First-principles data

| Crystal | Symmetry | System | Functional | Remark | Result |
|---|---|---|---|---|---|
| amorphous In-Ga oxide (In:Ga = 1:1) | - | O atom (of a hydroxyl; neighbours Ga at 1.96 Å (which has 5 O), In at 2.09 Å (6 O); H at 1.008 Å; 1.01 Å from the defect) at interstitial H (charge +1; as a hydroxyl; nearest metals Ga at 2.5 Å, Ga at 2.7 Å, In at 2.7 Å, In at 2.7 Å and Ga at 2.8 Å) | LAK ΔSCF on r2SCAN geometries | a learned potential made the glass; without the cell's charged background, about 0.2 eV higher per unit of positive charge | O 1s XPS binding energy shift vs. the mean over O atoms in the defect-free film 1.24 eV |
| α-cristobalite SiO2(101) with 4.9 × 10¹⁴ F atoms per cm² | - | ligand transfer F* + SiCl2(CH3)2 → Cl* + SiFCl(CH3)2, which hands Cl to a top Si atom (originally bonded to 3 O and 1 F), 1.63 nm² surface cell | transition-state theory on ωB97M-V//r2SCAN+rVV10 | r2SCAN+rVV10 missed its lab check on barriers | log10 of the reaction rate per free site (s⁻¹) from the gas at 1 Torr and 150 °C -17.8; log10 of the reaction rate per free site (s⁻¹) from the gas at 1 Torr and 250 °C -14.3; log10 of the reaction rate per free site (s⁻¹) from the gas at 1 Torr and 350 °C -11.8; common logarithm of the elementary-step rate constant in s⁻¹ at 150 °C, referenced to the adsorbed state -10.8; common logarithm of the elementary-step rate constant in s⁻¹ at 250 °C, referenced to the adsorbed state -6.5; common logarithm of the elementary-step rate constant in s⁻¹ at 350 °C, referenced to the adsorbed state -3.6 |
| L10 VRh | - | r²SCAN geometry | r2SCAN with spin–orbit coupling + Boltzmann transport with a constant mean free path | the same calculation in r2SCAN missed its lab check; the lattice has imaginary phonons at 295 K in one or more functionals | 1/(e·abs(mean RH)) at 295 K 8.40 ×10²² cm⁻³; μH(295 K) per nm of mean free path 1.42 cm² V⁻¹ s⁻¹ |
| a-InGaZnO4 surface at a coverage of 6.9 OH/nm² | - | band of the O-H stretch of OH bonded to Ga (one mode per cell), cell area 1.2 nm² | r2SCAN+rVV10 | not checked against measurements; one small patch, and a learned potential made the glass | IR intensity per cell with the field normal to the surface 9.5 km/mol |
| Nb_Mo defect in a free-standing 2H-MoSe2 monolayer | - | - | HSE06 | such values missed their lab check | acceptor level (0/-) above Ev 0.54 eV; acceptor level (0/-) below Ec 1.43 eV; position of the 0/-1 defect transition level relative to E_vac -5.18 eV |
| rutile TiO2 supercell (8 formula units) with 1 Zr substituting for Ti | - | (110) film at -2% biaxial strain, space group Imm2, the ideal rutile cell's axes a ≤ b, single domain at 0 K and fixed strain | r2SCAN+rVV10 with PBEsol's Born charges and ε∞ | this method missed its lab check; for one orientation of the dopants; undoped rutile TiO2 comes out much too soft | mean zero-frequency dielectric permittivity ε(0) 111; static relative permittivity along the film normal 146; static dielectric constant ε0 in the a direction 115; static permittivity in the b direction 115; static permittivity parallel to the c axis 102 |
| wurtzite-phase Al0.67Sc0.33N(0001) capacitor with MoO2-terminated SrMoO3(001) top and bottom electrodes shorted together | - | 8 cation planes thick, ordered alloy with zigzag chains of the rarer cation, cubic perovskite SrMoO3 strained to fit the film, single domain, polarity named as it started, planes counted from the interface that the polarization points away from | r2SCAN+rVV10 | not checked against measurements; the film didn't stay uniform, so its phase and any polarization are only the starting ones; an electrode reconstructed; an interface reacted | out-of-plane polar cation–anion displacement δz in cation plane 7 0.43 Å; out-of-plane polar cation–anion displacement δz in cation plane 8 0.44 Å |
| Mo(110) with a terrace Cl coverage of 5.4 nm⁻² | - | etch step *MoCl2 + *Cl → MoCl3(g) (the Mo is an adatom, and takes Cl from the terrace), 1.12 nm² surface cell | rev-vdW-DF2//r2SCAN+rVV10 | not checked against measurements; a structure isn't fully relaxed | ΔE to the adsorbed final state, prior to desorption 0.77 eV |
| amorphous In-Ga-Zn oxide (In:Ga:Zn = 2:1:2) | - | O atom (bonded to 1 In and 2 Ga at 1.83 to 2.14 Å), defect-free, quenched sample 3 | HSE06 on r2SCAN geometries | such values missed their lab check; a learned potential made the glass; the sign means little, as η is near 1 | ¹⁷O QCC (C_Q) 5.06 MHz |
| Si(111):H (1 H per topmost Si) | - | ordered monolayer of the alkene C10H20 (Si-H* + R-CH=CH2 → Si-CH2CH2R*, R = octyl), 5.21 molecules per square nanometre, with 2 in the computational cell | rev-vdW-DF2 | this kind of calculation missed its lab check | molecular layer thickness, taken as the vertical distance from the uncoated surface's top atom to the layer's top atom, H not counted 13.1 Å |
| amorphous In-Ga-Zn oxide (In:Ga:Zn = 3:1:2) | - | nearest metal to an H on metal at an O vacancy holding one H (charge -1; with two electrons trapped on metals) | r2SCAN | such values missed their lab check; a learned potential made the glass; some sites may ionize in a larger cell; most sites are probably less stable than at charge +1 | ⁶⁷Zn nuclear quadrupole coupling constant C_Q (mean absolute value, 4 sites with Zn in that position) 18.9 MHz; 4-site minimum of the magnitude of C_Q = eQV_zz/h for Zn-67 where the atom in question is Zn 14.9 MHz; maximum absolute nuclear quadrupole coupling constant C_Q of zinc-67 among 4 sites where that atom is zinc 21.6 MHz; ⁶⁷Zn C_Q magnitude std. dev. (1σ, 4 Zn sites) 2.9 MHz |
| the reaction CH3CHOH* → CH2CHOH* + H* on Co(0001) | - | - | harmonic transition-state theory on RPBE//rev-vdW-DF2 | - | lg(k_fwd/s⁻¹) at 200 °C 8.6; lg(k_fwd/s⁻¹) at 300 °C 9.3; lg(k_fwd/s⁻¹) at 400 °C 9.9; log10 of the reverse rate coefficient in s⁻¹ per surface site at 300 °C, for unit coverages of the reacting species 7.5 |
| GaN (P63mc) at a doping level of 1.2×10²¹ cm⁻³ (2.78% substitution of N by Te) | - | periodic charge-neutral doping, pristine r2SCAN lattice constants, SOC not included | TASK on r2SCAN geometries | the same calculation in HSE06 missed its lab check | calculated host band gap change from the same number of free electrons alone (jellium countercharge, no dopant atoms) -0.045 eV; optical gap widening in a charged cell of the undoped host with as many extra electrons and a uniform positive background 1.480 eV; optical effective mass of the undoped host with the same number of electrons added in a jellium background 0.444 m_0; unscreened plasma energy Ep of the undoped host with an equal conduction-electron density on a uniform positive background 1.95 eV |
| clean RuAl(110) surface | - | Si atom (bonded to 2 H and 2 Cl) of intact adsorbed SiH2Cl2, surface coverage 1.00 nm⁻² | RPBE ΔSCF on r2SCAN+rVV10 geometries | its lab check passed, but had no case like this; at best metastable, as a reacted form is lower | Si 2p3/2 binding energy (referenced to the Fermi level, calibrated to one measured line) 102.29 eV |
| H interstitial in amorphous In-Ga-Zn-O (In:Ga:Zn = 2:2:1) | - | model 4 (168 atoms/cell) | HSE06 (relaxed in HSE06) + transition-state theory with r2SCAN prefactors | a learned potential made the glass; the activation energy is too high, to judge by measurements | Arrhenius activation energy of the defect diffusivity (q = +1, 100–400 °C) 1.20 eV; log10 of the Arrhenius prefactor of the diffusivity in cm²/s for charge +1 between 100 and 400 °C -2.3 |
| monolayer GeS (SnS type) | - | zigzag-direction strain of +2%, laterally clamped, geometry optimization from a polar state | LDA | not checked against measurements | lattice constant along the armchair (AC) axis 3.965 Å; in-plane lattice constant along zigzag 3.789 Å; thickness measured from the bottom atomic plane to the top atomic plane 2.40 Å; off-centre shift of the cations in the armchair direction 0.329 Å; 2D polarization (in-plane) 341 pC/m; cation effective charge over the full polar displacement 4.9 e |
| chromium–lead neutral-atom pair in isolation | - | most stable electronic state found, E = 0 for the dissociated atoms | scalar-relativistic ωB97M-V | not checked against measurements | potential energy of interaction with the atoms 0.3 Å apart 10862.9 eV; potential energy of interaction with the atoms 0.35 Å apart 7210.9 eV; potential energy of interaction with the atoms 0.4 Å apart 4920.6 eV; potential energy of interaction with the atoms 0.45 Å apart 3480.1 eV; potential energy of interaction with the atoms 0.5 Å apart 2531.7 eV; potential energy of interaction with the atoms 0.6 Å apart 1388.3 eV |
| clean (010) face of orthorhombic NiSi (Pnma, shortest axis b) | - | Ga atom (bonded to 3 C, and to 2 Ni of the surface) of intact adsorbed GaMe3, surface coverage 0.89 nm⁻² | r2SCAN+rVV10 | the thin slab distorts; the surface is metastable, as it has a lower form; at best metastable, as a reacted form is lower | shortest Ga–C bond 1.98 Å; largest bond length d(Ga–C) 2.22 Å; shortest Ga–Ni bond length to the surface 2.50 Å; max. Ga-Ni bond length (adsorbate-substrate) 2.53 Å; height h above the top non-H atom of the adsorbate-free slab 2.1 Å |
| Si3Ge (P-4m2) with N on 6.25% of the Ge sites (7.5×10²⁰ cm⁻³) | - | ordered alloy, periodic array of neutral dopants, at the undoped r2SCAN lattice, site symmetry m | r2SCAN | not checked against measurements; another form is close in energy, and other methods may prefer it | average relative lattice constant change expected on relaxing the supercell -0.523 %; c-axis lattice strain upon cell relaxation -0.524 %; stress-free strain perpendicular to c -0.522 %; Δa/a per unit doping concentration -6.93 Å3; calculated energy gap change attributable purely to doping-induced lattice strain -0.035 eV |
| 3C-Ag | - | sulfur substitutional (SAg) | r2SCAN | the same calculation in PBEsol missed its lab check | one third of the trace of the isotropic elastic dipole tensor, Tr(P)/3 (positive if the defect expands the lattice) 0.8 eV |
| Ru | P63/mmc | (4-1-30) surface, unreconstructed, terrace ending in a close pair of planes, vicinal to (10-10), second lowest-energy edge termination in PBEsol, whose least coordinated atom is Ru with 5 neighbours | r2SCAN+rVV10 on rescaled PBEsol geometries | not checked against measurements; run without spin, though a magnetic state lies lower | specific surface energy 3.9 J/m2 |
| V_O + F near the interface of a-Al2O3 on a-InGaZnO4 | - | depth in a-Al2O3 = 5.1 Å, relative to interface 2 | HISS | one site in one model; includes a wider rearrangement of the stack; a lower structure may be missing; not checked against measurements | energy released on binding a free F atom, with the Fermi level at the valence-band maximum of amorphous InGaZnO4 1.35 eV; binding energy Eb referenced to an isolated F atom, positive for a bound state, for the Fermi level at the middle of the amorphous InGaZnO4 band gap 3.13 eV; E_bind of F (isolated-atom reference, positive = stable against loss of the atom), EF at the amorphous InGaZnO4 CBM 4.90 eV |
| amorphous HfO2 with 6.7×10¹⁴ OH/cm² | - | reaction [C4H4N]* + HfCl4 → Cl* + [C4H4N]HfCl3 at a full inhibitor layer of pyrrole (bound by pyrrole + OH* → C4H4N* + H2O; 3.3 per nm²), surface cell area 1.19 nm², p = 10 Pa | transition-state theory on HSE06-D3(BJ)//r2SCAN+rVV10 | not checked against measurements; from a constrained structure, not a true saddle; in the adsorbed product the ligand only bridges to the surface; one patch of a glass that a learned potential made; other bonds change too; the products lie above the transition state; with estimated vibrations | lg(k_rev/s⁻¹), T = 250 °C 7.8 |
| elementary step cyclo[C(CH2CH3)(SiI3)CHCHCHCH]_ads → cyclo[C(CH2CH3)(SiI2)CHCHCHCH]_ads + I_ads at the Si-terminated CoSi2(111) surface | - | - | harmonic transition-state theory on optB88-vdW//rev-vdW-DF2 | the same calculation in rev-vdW-DF2 missed its lab check on barriers | lg(k_fwd/s⁻¹) at 200 °C 8.0; lg(k_fwd/s⁻¹) at 300 °C 8.8; lg(k_fwd/s⁻¹) at 400 °C 9.4; log10 of the reverse rate coefficient in s⁻¹ per surface site at 300 °C, for unit coverages of the reacting species -0.7; log10 of the reactive sticking coefficient at 300 °C -1.7 |